1. clean Mo(110) surface, reaction C6H5* + H2 → C6H6 + H* at a full inhibitor layer of benzenethiol (bound by PhSH → C6H5* + S* + ½ H2; 2.0 per nm²), 1.54 nm² cell, gas at 10 Pa: transition-state theory on r2SCAN+rVV10 (remark: this method missed its lab check on layers' densities and losses; a lower path may exist; the loss may only thin the layer; the saddle may be that of another motion) log10 of the net turnover frequency in s⁻¹ at 150 °C, neglecting competing reactions -11.9, log10 of the net turnover frequency in s⁻¹ at 250 °C, neglecting competing reactions -6.3, log10 of the net turnover frequency in s⁻¹ at 350 °C, neglecting competing reactions -2.5, log10 of the net turnover frequency in s⁻¹ at 450 °C, neglecting competing reactions 0.2
2. OH-terminated amorphous Ta₂O₅ (4.7 OH nm⁻²), reaction Ru(tmm)(CO)3 → Ru(tmm)(CO)2* + CO (Ru(tmm)(CO)3 = tricarbonyl(trimethylenemethane)ruthenium) at a full inhibitor layer of aniline (bound by aniline + OH* → C6H6N* + H2O; 3.9 per nm²), 1.27 nm² cell, gas at 10 Pa: transition-state theory on optB88-vdW//r2SCAN+rVV10 (remark: not checked against measurements; from a constrained structure, not a true saddle; one patch of a glass that a learned potential made; the final products' energy is unknown; the slab has a lower form; with estimated vibrations) log10 of the net turnover frequency in s⁻¹ at 150 °C, neglecting competing reactions -42.8, log10 of the net turnover frequency in s⁻¹ at 250 °C, neglecting competing reactions -34.8, log10 of the net turnover frequency in s⁻¹ at 350 °C, neglecting competing reactions -29.3
3. OH-terminated amorphous HfO₂ (6.7 OH nm⁻²), reaction O-H* + HfCp(NMe2)3 → O-Hf(C5H5)(NMe2)2* + HNMe2 (HfCp(NMe2)3 = (cyclopentadienyl)tris(dimethylamido)hafnium) at a full inhibitor layer of butylamine (bound by BuNH2 + OH* → C4H10N* + H2O; 4.2 per nm²), less one molecule per cell,, 1.19 nm² cell, gas at 10 Pa: transition-state theory on rev-vdW-DF2//r2SCAN+rVV10 (remark: not checked against measurements; a surface atom is drawn up, over an unknown barrier; from a constrained structure, not a true saddle; one patch of a glass that a learned potential made; the separated products may be too high; the top may be a constrained point on the way into the layer; with estimated vibrations) log10 of the net turnover frequency in s⁻¹ at 150 °C, neglecting competing reactions -16.5, log10 of the net turnover frequency in s⁻¹ at 250 °C, neglecting competing reactions -14.7, log10 of the net turnover frequency in s⁻¹ at 350 °C, neglecting competing reactions -13.5
4. clean Ru(0001) surface, reaction [C4H10O3P]H* + Hf(MeCp)2Me(OMe) → [C4H10O3P]Hf(MeCp)2(OMe)* + CH4 (Hf(MeCp)2Me(OMe) = methoxo(methyl)bis(methylcyclopentadienyl)hafnium) at a full inhibitor layer of butylphosphonic acid (bound by BuPO3H2 → PC4H10O3* + ½ H2; 5.7 per nm²), 1.57 nm² cell, gas at 10 Pa: transition-state theory on optB88-vdW//r2SCAN+rVV10 (remark: not checked against measurements; from a constrained structure, not a true saddle; its electronic state is in doubt; the final products' energy is unknown; the reference layer relaxed to a lower form; with estimated vibrations) log10 of the net turnover frequency in s⁻¹ at 150 °C, neglecting competing reactions -70.6, log10 of the net turnover frequency in s⁻¹ at 250 °C, neglecting competing reactions -58.0, log10 of the net turnover frequency in s⁻¹ at 350 °C, neglecting competing reactions -49.4
5. OH-terminated amorphous SiO₂ (4.1 OH nm⁻²), reaction O-H* + TiCl4 → O-TiCl3* + HCl at a full inhibitor layer of acetic acid (bound by AcOH + OH* → C2H3O2* + H2O; 3.4 per nm²), less one molecule per cell,, 1.45 nm² cell, gas at 10 Pa: transition-state theory on r2SCAN+rVV10 (remark: not checked against measurements; one patch of a glass that a learned potential made; the slab has a lower form; with estimated vibrations) log10 of the net turnover frequency in s⁻¹ at 150 °C, neglecting competing reactions -0.4, log10 of the net turnover frequency in s⁻¹ at 250 °C, neglecting competing reactions -0.3, log10 of the net turnover frequency in s⁻¹ at 350 °C, neglecting competing reactions -0.2
6. clean Cu(111) surface, reaction HfCp(NMe2)3 → C11H22HfN3* + H* (by C-H scission; HfCp(NMe2)3 = (cyclopentadienyl)tris(dimethylamido)hafnium) at a full inhibitor layer of iodoethane (bound by EtI → C2H5* + I*; 2.7 per nm²), 1.48 nm² cell, gas at 10 Pa: transition-state theory on r2SCAN+rVV10 (remark: not checked against measurements; a product has no bond to the surface, and might desorb; an unconfirmed saddle; assumes that the H is carried off; the inhibitors move aside, over an unknown barrier; with estimated vibrations) log10 of the net turnover frequency in s⁻¹ at 150 °C, neglecting competing reactions -2.3, log10 of the net turnover frequency in s⁻¹ at 250 °C, neglecting competing reactions -2.3, log10 of the net turnover frequency in s⁻¹ at 350 °C, neglecting competing reactions -2.4
7. clean W(110) surface, reaction AlMe2(OiPr) → AlC4H10O* + CH3* (AlMe2(OiPr) = isopropoxodimethylaluminium) at a full inhibitor layer of acetylacetone (enol) (bound by Hacac → C5H7O2* + ½ H2; 2.7 per nm²), less one molecule per cell,, 1.48 nm² cell, gas at 10 Pa: transition-state theory on rev-vdW-DF2//r2SCAN+rVV10 (remark: not checked against measurements; from a constrained structure, not a true saddle; the product can fall back, so it assumes a further step that takes 1 s; with estimated vibrations) log10 of the net turnover frequency in s⁻¹ at 150 °C, neglecting competing reactions 4.1, log10 of the net turnover frequency in s⁻¹ at 250 °C, neglecting competing reactions 3.5, log10 of the net turnover frequency in s⁻¹ at 350 °C, neglecting competing reactions 3.0
8. clean Pt(111) surface, reaction Hf(NMe2)4 → C8H23HfN4* + H* (by C-H scission; Hf(NMe2)4 = tetrakis(dimethylamido)hafnium) at a full inhibitor layer of aniline (bound by aniline → aniline*; 1.8 per nm²), 1.67 nm² cell, gas at 10 Pa: transition-state theory on rev-vdW-DF2//r2SCAN+rVV10 (remark: not checked against measurements; assumes that the H is carried off; with estimated vibrations) log10 of the net turnover frequency in s⁻¹ at 150 °C, neglecting competing reactions -5.2, log10 of the net turnover frequency in s⁻¹ at 250 °C, neglecting competing reactions -5.3, log10 of the net turnover frequency in s⁻¹ at 350 °C, neglecting competing reactions -5.4
9. OH-terminated amorphous TiO₂ (4.1 OH nm⁻²), reaction O-H* + HfCp(NMe2)3 → O-Hf(C5H5)(NMe2)2* + HNMe2 (HfCp(NMe2)3 = (cyclopentadienyl)tris(dimethylamido)hafnium), 1.46 nm² cell, gas at 10 Pa: transition-state theory on r2SCAN+rVV10 (remark: this method missed its lab check on sticking probabilities; an upper limit; no saddle was found; one patch of a glass that a learned potential made; the adsorbed molecule has a nearly broken bond) log10 of the net turnover frequency in s⁻¹ at 150 °C, neglecting competing reactions 4.1, log10 of the net turnover frequency in s⁻¹ at 250 °C, neglecting competing reactions 4.1, log10 of the net turnover frequency in s⁻¹ at 350 °C, neglecting competing reactions 4.0, log10 of the net turnover frequency in s⁻¹ at 450 °C, neglecting competing reactions 4.0
10. amorphous MoO₃ with an OH density of 4.1 nm⁻², as a model of native Mo oxide, reaction O-H* + Ru(tmm)(CO)3 → O-Ru(CO)3(tmm·H)* (Ru(tmm)(CO)3 = tricarbonyl(trimethylenemethane)ruthenium), 1.46 nm² cell, gas at 10 Pa: transition-state theory on HSE06-D3(BJ)//r2SCAN+rVV10 (remark: r2SCAN+rVV10 missed its lab check on sticking probabilities; one patch of a glass that a learned potential made; the product can fall back, so it assumes a further step that takes 1 s) log10 of the net turnover frequency in s⁻¹ at 150 °C, neglecting competing reactions -0.2, log10 of the net turnover frequency in s⁻¹ at 250 °C, neglecting competing reactions -1.2, log10 of the net turnover frequency in s⁻¹ at 350 °C, neglecting competing reactions -3.1, log10 of the net turnover frequency in s⁻¹ at 450 °C, neglecting competing reactions -4.5
11. adsorbate-free (010) face of NiSi (Miller indices referred to the Pnma cell with b shortest), reaction SiMe3(NMe2) → C5H14NSi* + H* (by C-H scission; SiMe3(NMe2) = (dimethylamino)trimethylsilane), 1.13 nm² cell, gas at 10 Pa: transition-state theory on rev-vdW-DF2//r2SCAN+rVV10 (remark: this method missed its lab check on sticking probabilities; assumes that the H is carried off; the slab has a lower form; with estimated vibrations) log10 of the net turnover frequency in s⁻¹ at 150 °C, neglecting competing reactions 0.4, log10 of the net turnover frequency in s⁻¹ at 250 °C, neglecting competing reactions -0.1, log10 of the net turnover frequency in s⁻¹ at 350 °C, neglecting competing reactions -0.5, log10 of the net turnover frequency in s⁻¹ at 450 °C, neglecting competing reactions -0.8
12. amorphous Si3N4 with 4.3 NH2 and 4.3 NH per nm², reaction N-H* + HfCp(OMe)3 → N-Hf(OMe)3* + CpH (HfCp(OMe)3 = (cyclopentadienyl)trimethoxohafnium), 1.16 nm² cell, gas at 10 Pa: transition-state theory on HSE06-D3(BJ)//r2SCAN+rVV10 (remark: r2SCAN+rVV10 missed its lab check on sticking probabilities; its edge-sharing tetrahedra may be unusually reactive; one patch of a glass that a learned potential made; the slab has a lower form; with estimated vibrations) log10 of the net turnover frequency in s⁻¹ at 150 °C, neglecting competing reactions -4.1, log10 of the net turnover frequency in s⁻¹ at 250 °C, neglecting competing reactions -4.4, log10 of the net turnover frequency in s⁻¹ at 350 °C, neglecting competing reactions -4.6, log10 of the net turnover frequency in s⁻¹ at 450 °C, neglecting competing reactions -4.7
13. amorphous WO3 with 4.1 OH per nm² (a model of tungsten's native oxide), carrying the product of O-H* + MoO2Cl2 → O-MoO2Cl* + HCl, reaction MoO2Cl* + H2 → MoHOCl(OH)*, 1.46 nm² cell, gas at 10 Pa: transition-state theory on r2SCAN+rVV10 (remark: not checked against measurements; one patch of a glass that a learned potential made; the precursor's own reaction is doubtful; the product can fall back, so it assumes a further step that takes 1 s; with estimated vibrations) log10 of the net turnover frequency in s⁻¹ at 150 °C, neglecting competing reactions -19.2, log10 of the net turnover frequency in s⁻¹ at 250 °C, neglecting competing reactions -17.7, log10 of the net turnover frequency in s⁻¹ at 350 °C, neglecting competing reactions -16.7, log10 of the net turnover frequency in s⁻¹ at 450 °C, neglecting competing reactions -16.0
14. OH-terminated amorphous Al₂O₃ (7.2 OH nm⁻²), reaction O-H* + Si3H8 → O-SiH(SiH3)2* + H2, 1.11 nm² cell, gas at 10 Pa: transition-state theory on ωB97M-V//r2SCAN+rVV10 (remark: r2SCAN+rVV10 missed its lab check on sticking probabilities; a higher saddle may lie on the way; includes a surface proton's move; one patch of a glass that a learned potential made; other bonds change too; the slab has a lower form) log10 of the net turnover frequency in s⁻¹ at 150 °C, neglecting competing reactions -4.9, log10 of the net turnover frequency in s⁻¹ at 250 °C, neglecting competing reactions -4.3, log10 of the net turnover frequency in s⁻¹ at 350 °C, neglecting competing reactions -3.9, log10 of the net turnover frequency in s⁻¹ at 450 °C, neglecting competing reactions -3.6
15. clean Co(0001) surface, reaction Ru(tmm)(CO)3 → Ru(tmm)(CO)2* + CO* (Ru(tmm)(CO)3 = tricarbonyl(trimethylenemethane)ruthenium) at a full inhibitor layer of acetylacetone (enol) (bound by Hacac → C5H7O2* + ½ H2; 2.7 per nm²), less one molecule per cell,, 1.47 nm² cell, gas at 10 Pa: transition-state theory on optB88-vdW//r2SCAN+rVV10 (remark: not checked against measurements; a higher saddle may lie on the way; from a constrained structure, not a true saddle; the product can fall back, so it assumes a further step that takes 1 s; with estimated vibrations) log10 of the net turnover frequency in s⁻¹ at 150 °C, neglecting competing reactions -8.7, log10 of the net turnover frequency in s⁻¹ at 250 °C, neglecting competing reactions -7.2, log10 of the net turnover frequency in s⁻¹ at 350 °C, neglecting competing reactions -6.3
16. Si(100)-(2×1), with one H on each dimer atom, reaction Si-H* + hexyne → Si-(hexyne·H)* (hexyne = 3-hexyne), 1.18 nm² cell, gas at 10 Pa: transition-state theory on r2SCAN+rVV10 (remark: this method missed its lab check on sticking probabilities; a higher saddle may lie on the way; an unconfirmed saddle) log10 of the net turnover frequency in s⁻¹ at 150 °C, neglecting competing reactions -10.7, log10 of the net turnover frequency in s⁻¹ at 250 °C, neglecting competing reactions -8.8, log10 of the net turnover frequency in s⁻¹ at 350 °C, neglecting competing reactions -7.5, log10 of the net turnover frequency in s⁻¹ at 450 °C, neglecting competing reactions -6.5